Simulation summary

O-covered Mo(110) (0.50 ML, threefold sites, 2×1), F atom (bonded to 3 Mo of the surface; one of 2 alike) of reacted F2 (split into 2 × F (on Mo)), adsorption density 0.89 nm⁻² by r2SCAN+rVV10 (remark: other products may be lower) => closest F–Mo contact distance to the surface 2.11 Å, longest F–Mo bond length to the surface 2.32 Å, height along the surface normal, measured from the adsorbate-free slab's topmost heavy atom 0.3 Å